Calculated properties

When polar orthorhombic (Pca21) ZrO2 with Nd on 6.25% of the cation sites and compensating vacancies on 1.56% of the O sites ((111) film at -2% biaxial strain, one quasi-random Zr30Nd2O63 cell, uniform polarization reversal with oxygen crossing the cation planes, through Pbcm) is calculated with r2SCAN (remark: the same calculation in r2SCAN+rVV10 missed its lab check; real films switch at far lower fields), the Ec (intrinsic, max. path slope, forward) is 13.4 MV/cm and the Ec,int from the path's maximum slope, backward direction is 13.5 MV/cm.

We ran transition-state theory on r²SCAN+rVV10 on a single Pd adatom at a B step (with a triangular microfacet) of Al(111) (remark: this method missed its lab check on barriers; the adatom is metastable, as it's lower once it enters or rearranges the surface; only a scale, as the barrier is under 3 kT) and found that its adatom jump rate per path on the terrace at 25 °C is 2.1e+11 s⁻¹, its adatom jump rate per path on the terrace at 100 °C is 3.3e+11 s⁻¹, its adatom jump rate per path on the terrace at 250 °C is 5.4e+11 s⁻¹ and its adatom jump rate per path on the terrace at 400 °C is 7e+11 s⁻¹.

When the mean spectrum of 8 random O atoms in amorphous InZnO_x (In/Zn = 5/1) (defect-free, quenched sample 5, 1 eV broadening, energy scale calibrated to ZnO's measured peak) is calculated with LAK with a full core hole on r²SCAN geometries (remark: such values missed their lab check; a learned potential made the glass), the X-ray absorption onset E_onset at the O K edge (0.25 Mb criterion) is 531.34 eV, the normalized first moment of the O K-edge XAS spectrum over 528–548 eV is 538.31 eV, the O K-edge XAS peak position (1st of 2 peaks) is 533.5 eV and the position of the 2nd of 2 oxygen K-edge absorption peaks is 538.2 eV.

We ran r²SCAN+rVV10//rev-vdW-DF2 on the reaction CH3NH2* → CH3NH* + H* on Al/Ru-terminated RuAl(110) (remark: the same calculation in rev-vdW-DF2 missed its lab check; the slab's lower magnetic state isn't used) and found that its activation energy (Ea) relative to the adsorbed reactant state is 1.14 eV and its apparent activation barrier, referenced to the gas-phase reactant is -0.22 eV.

We ran r²SCAN+rVV10 on the reaction O-H* + O-SnBr3* → (O)2SnBr2* + HBr (later ligand exchange; following O-H* + SnBr4 → O-SnBr3* + HBr; the grafted Sn is bonded to one O of the surface) on amorphous SiO2 with 4.1 OH groups per square nanometer (1.45 nm² cell) (remark: not checked against measurements; one patch of a glass that a learned potential made) and found that its energy of reaction to the separated products is 1.26 eV, its reaction energy to the adsorbed products, before desorption is 0.89 eV and its E_des of the gaseous product is 0.37 eV.

When vacancy-assisted Ag migration in PtAl2 (platinum dialuminide) (space group Fm-3m, #225) (on Al's site, paired with a vacancy of Al) is calculated with r2SCAN (remark: this method missed its lab check), the Ea for diffusion at constant cv is 0.96 eV.

We ran r²SCAN+rVV10 on rev-vdW-DF2 geometries on an ordered monolayer of the amine C8H19N (R-NH2 → RNH2*, R = octyl) on bare Cu(110) (3.72 molecules per nm², 1 per cell) (remark: this kind of calculation missed its lab check; such changes were mostly too negative; a thicker slab binds a little more weakly) and found that its work-function modification Δϕ due to the coating is -2.11 eV.

We ran r²SCAN molecular dynamics on one impact of a neutral 25 eV Ar atom on Ge(100)-(2×1), with one Cl on each dimer atom (incident along the normal, aimed at a point 0.1 Å from the highest Ge atom, on a line that passes 0.70 Å from Cl 2.0 Å above the top and 0.10 Å from Ge at the top, slab at 0 K) (remark: one trajectory, not a mean) and found that its final KE of the retained atoms (t = 495 fs) is 6.53 eV, its potential energy change at the end of the simulation (495 fs) is 11.98 eV and its heat carried away to the surrounding material via damping during the entire 495 fs simulation is 6.00 eV.

We ran binary-encounter-Bethe (BEB) theory on G0W0 levels//ωB97X-D3(BJ) on gaseous HfCp2(OMe)2 (name: bis(cyclopentadienyl)dimethoxohafnium) (remark: not checked against measurements) and found that its electron-impact TICS at 70 eV is 38.9 Å², its electron-impact TICS at 100 eV is 37.9 Å², its electron-impact TICS at 200 eV is 30.2 Å², its electron-impact TICS at 500 eV is 17.7 Å² and its electron-impact TICS at 1000 eV is 10.8 Å².

When GaN(10-10) with OH singly capping each uppermost Ga and H singly capping each uppermost N, at an adsorbed HF loading of 2.0 per nm² (0.99 nm² cell) is calculated with r²SCAN+rVV10 (remark: a rebuilt layer, which a real surface needn't reach; from a provisional projection), the pre-modification mean ICOHP of the back bonds to N that survive, at surface Ga that becomes bonded to 1 added F is -5.52 eV and the mean ICOHP of the intact Ga–N back bonds after modification, for surface Ga bonded to 1 added F is -4.80 eV.

When the Sr–F complex (Sr_Hf–F_O) in ordered Hf0.5Zr0.5O2 (space group Pc, #7) (polar orthorhombic phase, Hf and Zr in alternate (001) planes, charge 0, spin 1/2, on the O site with 2 Hf and 1 Zr at a mean 2.11 Å, about C1 symmetry, nucleus: Hf with 7 O at 2.01 to 2.25 Å, 2.19 Å from the atom with the most spin) is calculated with DD-PBE0 on HSE06 geometries (remark: this charge is never the stable one; the defect's images may have set the spin's place), the net spin within the atom's Voronoi cell is -0.018 electrons.

We ran TASK on tungsten on the hafnium site near the interface of a-HfO2 on a-SiO2 (0.3 Å into the amorphous HfO2 from interface 2, at a site bonded to 7 O) (remark: one site in one model; not converged with the cell's size; the same calculation in HSE06 missed its lab check) and found that its effective correlation energy U_eff at charge state +1 is 0.62 eV and its effective correlation energy U_eff at charge state 0 is 1.36 eV.

When the vacancy–B complex (V_Si–B_Si) in 3C-silicon carbide (space group F-43m, #216) (in its lowest form at each charge) is calculated with DD-r²SCAN (remark: the spin is unsure; not checked against measurements), the V_rel (q = -1, EF = VBM) is -2.6 Å^3, the V_rel (q = -1, EF = CBM) is -2.3 Å^3, the min. slope of formation energy vs. (001) biaxial tensile strain across orientational variants of the defect, q = -1, EF = VBM is 22 meV/%, the max. slope of formation energy vs. (001) biaxial tensile strain across orientational variants of the defect, q = -1, EF = VBM is 65 meV/%, the strain sensitivity of the defect formation energy under [110] uniaxial tensile stress, signed minimum over orientations (q = -1, Fermi level at VBM) is 11 meV/% and the formation energy change per unit tensile strain under [110] uniaxial stress, highest value over orientations, q = -1, EF at the valence band maximum is 35 meV/%.

When the conversion of adsorbed Ir(acac)(CO)2 into Ir(CH3C(O)CC(CH3)O)(CO)2* and H* on Ir(211) pre-covered with 7.7 O atoms nm⁻² (1.82 nm² cell, acac: acetylacetonate) is calculated with harmonic transition-state theory on rev-vdW-DF2 (remark: this method missed its lab check on clean surfaces' barriers; may be too fast, as any rise to the separated fragments isn't counted), the base-10 logarithm of the reaction probability per incident gas molecule at 300 °C, if not blocked by the layer is -3.2.

When an O interstitial in WN (tungsten mononitride) (space group Pm-3m, #221) (most stable site, O takes a site of N and pushes that atom out, O next to 4 W, host N displaced off the lattice sites) is calculated with r2SCAN (remark: rough, from a coarse k-mesh), the defect relaxation volume is 4.1 Å^3.

When an O atom (in ClOS; bonded to S, and to Si of the surface) of reacted SOCl2 (split into ClOS (on Si) and Cl (on Si)) on Si(111) surface with each outermost Si atom capped by one H atom (coverage 0.87 per nm²) is calculated with r²SCAN ΔSCF on r²SCAN+rVV10 geometries (remark: not checked against measurements; other products may be lower), the O 1s BE shift (reference: O attached to S in SOCl2 vapor) is -2.40 eV, the initial-state component of the O 1s binding energy shift with respect to O bound to S in gaseous SOCl2 is -0.53 eV and the final-state relaxation contribution to the O 1s chemical shift from oxygen bonded to sulfur in the free SOCl2 molecule is -1.87 eV.

We ran PBEsol on the band of the rock of CH3 bonded to N (mixed with the antisymmetric deformation of CH3 bonded to N; the highest in wavenumber of 3 such; 3 modes per cell) at the reacting site after the step O-H* + Hf(NMe2)4 → O-Hf(NMe2)3* + HNMe2 on (0001) surface of β-Si3N4 bearing 6.0 OH and 6.0 NH per square nanometer (1.5 nm² cell) (remark: not checked against measurements; the product may have lower forms; rough, from few k-points) and found that its infrared band strength per cell, summed over the two in-plane axes is 160 km/mol.

We ran HISS + one-dimensional multiphonon theory with HSE06 coupling on the vacancy–Si complex (V_O–Si_Hf) in baddeleyite-type hafnium oxide (on the O site with 3 Hf neighbours at a mean 2.08 Å, net spin 1 μB at charge +1 and 0 μB at charge 0, in a metastable form at charge 0) (remark: one charge is never the lowest (negative U); near or past the s-wave limit, so it only shows fast capture; such values missed their lab check badly, and real capture can be far faster) and found that its direct MPE electron capture cross section at room temperature (initial charge +1) is 6.3e-13 cm².

We ran HSE06 on the C–B complex (C_N–B_Si) in sinoite (disilicon dinitride oxide) (charge -1, spin 1/2, about C1 symmetry, nucleus: Si with 1 O at 1.64 Å, 2 N at 1.73 to 1.74 Å and 1 C at 1.81 Å, 1.81 Å from the atom with the most spin) and found that its net spin within the atom's Voronoi cell is 0.025 electrons, its s contribution to the site's PAW-sphere spin magnetisation is -0.004 electrons, its atomic p spin population ρp (PAW sphere) is -0.003 electrons and its d-projected spin magnetization within the atom's PAW sphere is 0.010 electrons.

We ran r2SCAN on one Ar atom captured by the Ni monovacancy in Ni3Si (trinickel silicide) (space group Pm-3m, #221) (Ar next to 11 Ni and 1 Si, one Si atom moved from its own site to a site of Ni) and found that its net Bader charge of argon is -0.19 e and its Bader atomic volume of argon is 13.0 Å^3.

When Ca on Y's site in rhombohedral YOF (space group R-3m) is calculated with r2SCAN, the shortest Ca–F bond length, q = +2 is 2.22 Å, the Ca off-site displacement, q = +2 is 0.44 Å, the shortest Ca–F bond length, q = 0 is 2.30 Å and the Ca off-site displacement, q = 0 is 0.21 Å.

We ran r2SCAN on interstitial O atom in the vicinity of the a-ZrO2/a-Al2O3 interface (0.9 Å into the amorphous Al2O3 from interface 1, bonded to 2 Al + 1 Zr at charge +2, bonded to 3 Al at charge -2) (remark: one site in one model; a metastable level in HSE06; the defect moves or rebonds away from this site; not converged with the cell's size; the same calculation in HSE06 missed its lab check) and found that its E(+2/+1) − EV, with EV of amorphous ZrO2 is 0.54 eV and its E(+1/0) − EV, with EV of amorphous ZrO2 is 0.38 eV.

When the gas-phase oxygen transfer NbCp(CO)3 + N2O → NbOCp(CO)3 + N2 is calculated with transition-state theory with Eckart tunneling on PBE0-D3(BJ)//ωB97X-D3(BJ) (remark: the same calculation in ωB97M-V missed its lab check on rates; overstated, as the saddle lies below the reactants; a far lower saddle may exist), the log10(k∞/cm³ molecule⁻¹ s⁻¹) at 100 °C is -14.3, the log10(k∞/cm³ molecule⁻¹ s⁻¹) at 200 °C is -14.1, the log10(k∞/cm³ molecule⁻¹ s⁻¹) at 300 °C is -13.9 and the log10(k∞/cm³ molecule⁻¹ s⁻¹) at 400 °C is -13.8.

We ran r²SCAN+rVV10//rev-vdW-DF2 on the dissociation of adsorbed CH3CH2CH2CH3 into adsorbed CH3CH2CH2CH2 and H on Rh(100) (remark: not checked against measurements) and found that its energy of reaction with all species adsorbed separately is -0.15 eV.

We ran optB88-vdW on rev-vdW-DF2 geometries on an ordered monolayer of the sulfonic acid C4H10O3S (R-SO3H → RSO3* + H*, R = butyl, H* on a surface anion) on clean wurtzite ZnO(10-10) slab (2.98 molecules per nm², 1 per cell) (remark: this kind of calculation missed its lab check; such changes were mostly too negative) and found that its change in work function after coating, taken as the vacuum-level step with band bending neglected is 0.28 eV.

When the reactant complex of the gas-phase protolysis Pt(MeCp)(CH3)F2 + HF → Pt(MeCp)F3 + CH4 (singlet) is calculated with ωB97M-V//ωB97X-D3(BJ) (remark: not checked against measurements), the enthalpy relative to the separated reactants at 298 K is -67.0 kJ/mol.

When an O atom (bonded to 3 Ga and 1 Zn; 3.00 Å from the defect) at an O vacancy holding one H (charge +1; as H on metal; the missing O was bonded to 1 In and 2 Ga; nearest metals Ga at 1.8 Å, In at 2.3 Å, Zn at 2.8 Å, Zn at 2.8 Å and Zn at 3.1 Å) in amorphous indium gallium zinc oxide with an atomic ratio of In:Ga:Zn = 1:2:1 is calculated with r2SCAN (remark: such values missed their lab check; a learned potential made the glass), the ¹⁷O quadrupolar coupling constant C_Q is 3.53 MHz and the asymmetry ηQ of the quadrupole coupling tensor is 0.66.

When the In–In complex (In_Sn–In_Sn) in rutile tin dioxide (space group P4_2/mnm, #136) (charge 0, spin 1, about Cs symmetry) is calculated with DD-PBE0 on HSE06 geometries, the spin population summed over all In atoms is -0.01 electrons, the spin population summed over all O atoms is 2.04 electrons and the spin population summed over all Sn atoms is -0.02 electrons.

When the dissociation of adsorbed WOF into adsorbed WF and O on F-covered, Si-terminated tetragonal WSi2(112) (9.6 F nm⁻²) (1.24 nm² cell) is calculated with rev-vdW-DF2 (remark: this method missed its lab check on clean surfaces' barriers; the barrier may be too high, as the path starts above the reactants' lowest state; the surface itself rearranges; may include a further rebuilding of the surface), the ΔEa,app (covered − clean), with gas-phase reference states is 0.90 eV.

When the second transition state in the aqueous cleavage of the Si-H bond of Si(OSiH3)2(SiH3)-H (a cluster model of silicon's native oxide) by NH2O⁻ (3 further explicit waters, etchant at 1 mol/L, associative path; at this point: Si-H breaks and H transfer) is calculated with B3LYP-D4/C-PCM, the Si–H(leaving group) distance is 2.448 Å and the imaginary-mode frequency νi (magnitude) is 1260 1/cm.

We ran HSE06 ΔSCF on r²SCAN geometries on an O atom (neighbours Ga at 1.94 Å (which has 4 O), Ga at 1.97 Å (4 O), Zn at 2.05 Å (4 O), In at 2.28 Å (6 O); 3.81 Å from the defect) at an O vacancy with one H 3.6 Å away (charge -1; as H on metal; the missing O was bonded to 2 In and 2 Zn; the metals nearest to the vacant site are In at 1.8 Å, In at 2.1 Å, Zn at 2.3 Å, Zn at 2.4 Å and In at 3.5 Å) in amorphous indium gallium zinc oxide with an atomic ratio of In:Ga:Zn = 1:1:4 (remark: not checked against measurements; a learned potential made the glass; it may ionize in a larger cell; metals trap two of the electrons, and in HSE06 such forms are almost never as stable as charge +1; without the cell's charged background, about 0.2 eV higher per unit of positive charge) and found that its O 1s core-level shift (CLS) from the mean O binding energy in the pristine film is 0.41 eV.

When a Ga atom (bonded to 5 O; to 4 O without the defect; 3.83 Å from the defect) at interstitial H (charge -1; as H on metal; nearest metals Zn at 1.6 Å, Zn at 1.7 Å, Zn at 2.8 Å, Zn at 2.8 Å and Ga at 3.0 Å) in amorphous indium gallium zinc oxide with an atomic ratio of In:Ga:Zn = 2:1:3 is calculated with r2SCAN (remark: such values missed their lab check; a learned potential made the glass; usually not the lowest form at this charge), the gallium-71 quadrupolar coupling C_Q is 14.4 MHz and the asymmetry ηQ of the quadrupole coupling tensor is 0.88.